We ran r2SCAN+rVV10 on monoclinic Sc₃Ge₂SbTe₈ (Cm) and found that its E_form is -0.74 eV per atom.